## actinium nitride (space group P6_3mc, hexagonal), Ge on the N site (Ge_N), 1-in-24 replacement
r2SCAN+D3(BJ) results
mean density of states in a window of roughly ±0.4 eV centred on E_F: 0.271 states/eV per atom

## TiMoAl6 (space group C2/m, monoclinic), neutral Al-site vacancy (V_Al) (next to 8 Al, 1 Mo and 3 Ti), simulation box of 24 atoms
DFT-PBEsol results
mean density of states in a window of roughly ±0.4 eV centred on E_F: 0.417 states/eV per atom

## HfSTe (space group P3m1)
DFT-PBEsol results
mean density of states in a window of roughly ±0.4 eV centred on E_F: 0.232 states/eV per atom

## V2HfSi (space group Fm-3m)
DFT-PBE results
remark: doubtful: the average over energy may be far from the value at the Fermi level itself, and can even change the other way
mean density of states in a window of roughly ±0.4 eV centred on E_F: 1.140 states/eV per atom

## Ta3MoS6 (space group R3, rhombohedral)
DFT-PBEsol results
mean density of states in a window of roughly ±0.4 eV centred on E_F: 0.527 states/eV per atom

## indium monotelluride (space group Fm-3m, cubic)
DFT-PBE results
mean density of states in a window of roughly ±0.4 eV centred on E_F: 0.417 states/eV per atom

## HfZr2TiN2 (space group Amm2, orthorhombic), B on the N site (B_N) (next to 2 Hf, 2 Ti and 2 Zr), 1-in-8 replacement
DFT-PBE results
mean density of states in a window of roughly ±0.4 eV centred on E_F: 0.531 states/eV per atom

## TaC (space group P63mc), neutral C vacancy (site 2 of 2), 32-atom cell
DFT-PBEsol results
mean density of states in a window of roughly ±0.4 eV centred on E_F: 0.427 states/eV per atom

## MgAg (space group R-3m, rhombohedral), neutral Ag-on-Mg antisite (Ag_Mg), simulation box of 32 atoms
DFT-PBEsol results
mean density of states in a window of roughly ±0.4 eV centred on E_F: 0.321 states/eV per atom

## Ta3Nb4VC8 (space group Cm, monoclinic)
r2SCAN+SOC results
mean density of states in a window of roughly ±0.4 eV centred on E_F: 0.697 states/eV per atom

## ZrTiN2 (space group R-3m, rhombohedral), Hf on the Ti site (Hf_Ti), 1-in-7 replacement
DFT-PBE results
mean density of states in a window of roughly ±0.4 eV centred on E_F: 0.403 states/eV per atom

## MoFe2Al (space group I4/mmm), neutral Al-on-Mo antisite, 32-atom cell
DFT-r2SCAN results
mean density of states in a window of roughly ±0.4 eV centred on E_F: 0.602 states/eV per atom
total spin moment per cell: 0.012 μB
maximum local spin moment: 2.167 μB

## ZrTiN (space group Cmmm, orthorhombic)
DFT-r2SCAN results
mean density of states in a window of roughly ±0.4 eV centred on E_F: 0.505 states/eV per atom

## nickel antimony sulfide (space group P2_13, cubic), neutral Sb-on-S antisite (Sb_S), simulation box of 24 atoms
DFT-r2SCAN results
mean density of states in a window of roughly ±0.4 eV centred on E_F: 0.415 states/eV per atom

## Fe2PtNi (space group Cmmm, orthorhombic), neutral Pt-site vacancy (V_Pt), simulation box of 32 atoms
DFT-PBEsol results
mean density of states in a window of roughly ±0.4 eV centred on E_F: 0.841 states/eV per atom
spin polarization ratio near the Fermi energy: -40.33 %
total spin moment per cell: 51.44 μB
maximum local spin moment: 2.760 μB

## LaPd2As2 (space group Fmmm)
DFT-PBE results
mean density of states in a window of roughly ±0.4 eV centred on E_F: 0.345 states/eV per atom

## In2PSb (space group R3m, rhombohedral), S on the P site (S_P), 25% S-doped
DFT-PBEsol results
mean density of states in a window of roughly ±0.4 eV centred on E_F: 0.158 states/eV per atom

## lanthanum ferrite (space group Pm-3m, cubic)
DFT (LDA) results
mean density of states in a window of roughly ±0.4 eV centred on E_F: 0.496 states/eV per atom
spin polarization ratio near the Fermi energy: -64.15 %
G_VRH: 99.17 GPa
Hill-averaged Young's modulus: 258.5 GPa
C11: 356.9 GPa
C12: 150.2 GPa
lab value: LaFeO3 (Pnma): Young's modulus = 213 GPa (ceramic)

## AlCu (space group R-3m), Cd substituting for Al, 1 in 16
DFT-r2SCAN results
mean density of states in a window of roughly ±0.4 eV centred on E_F: 0.288 states/eV per atom

## TiMoN2 (space group P-6, hexagonal), Nb on the Mo site (Nb_Mo) (site 1 of 3), 11.1% Nb-doped
DFT-r2SCAN results
mean density of states in a window of roughly ±0.4 eV centred on E_F: 0.164 states/eV per atom

## Ti3Ge2Si4 (space group C222)
DFT-PBE results
mean density of states in a window of roughly ±0.4 eV centred on E_F: 0.441 states/eV per atom

## face-centered cubic ruthenium, Co at a substitutional site (Co_Ru), 1-in-27 replacement
DFT-PBE results
mean density of states in a window of roughly ±0.4 eV centred on E_F: 1.044 states/eV per atom

## Si4CGe3 (space group R3m, rhombohedral), Co on the Si site (Co_Si) (next to 1 C), 1-in-16 replacement
revTPSS results
mean density of states in a window of roughly ±0.4 eV centred on E_F: 0.161 states/eV per atom

## In3PSb2 (space group P3m1, trigonal), Sn on the In site (Sn_In) (next to 1 P and 3 Sb), 1-in-12 replacement
SCAN results
mean density of states in a window of roughly ±0.4 eV centred on E_F: 0.120 states/eV per atom